Calculations on a (001)-oriented film of TaMgGe (approximately 14 Å thick, indexed in the unit cell of the ordered structure) with SOGGA yield a DOS near E$_F$ (about ±0.2 eV) of 0.570 states/eV per atom.
With LDA, we obtain for Al$_4$Ti$_2$Hf (I4/mmm) a DOS near E$_F$ (about ±0.2 eV) of 0.752 states/eV per atom.
Calculations on the (11$\bar{2}$0) Ru$_3$Cr surface (P$\bar{6}$m2) (4.0 Å thick layer) with PBEsol (remark: doubtful) yield a DOS near E$_F$ (about ±0.2 eV) of 1.280 states/eV per atom.
Calculations on the (10$\bar{1}$0) Nb$_3$Ti$_3$Ge$_2$Si surface (P$\bar{6}$2m) (17.7 Å thick layer) with PBEsol yield a DOS near E$_F$ (about ±0.2 eV) of 0.682 states/eV per atom.
With r2SCAN, we obtain for the (101) AlAu$_4$Y$_5$ surface (P4/mmm) (3.5 Å thick layer) a DOS near E$_F$ (about ±0.2 eV) of 1.244 states/eV per atom.
Calculations on the (100) surface of Ag3CuIn (Pnma) (10.5 Å film) with r2SCAN yield a DOS near E$_F$ (about ±0.2 eV) of 0.299 states/eV per atom.
With PBEsol, we obtain for the (100) surface of V2IrTe6 (C2/m) (9.6 Å film) a DOS near E$_F$ (about ±0.2 eV) of 0.768 states/eV per atom, a spin polarization P close to the Fermi level of 66.59 % and a highest spin moment of any atom of 1.606 μB.
Calculations on the (11$\bar{2}$0) ZrHfCSb surface (P$\bar{3}$m1) (6.8 Å thick layer) with HSE12s yield a DOS near E$_F$ (about ±0.2 eV) of 0.365 states/eV per atom.